Calculated properties

With vdW-DF2, we obtain for Cl2 on unpassivated, bare Ta(110) (coverage 0.81 per nm², reacted: split into 2 × Cl (on Ta), 1 Cl-Cl bond opened) a shortest adsorbate–surface Cl–Ta distance of 2.67 Å.
With rev-vdW-DF2, we obtain for HCl on the clean Ta-terminated (0001) surface of θ-TaN (undissociated, 1.12 molecules/nm²) (remark: the surface is metastable, as it has a lower form; at best metastable, as a reacted form is lower in r2SCAN+rVV10) a shortest adsorbate–surface Cl–Ta distance of 2.65 Å.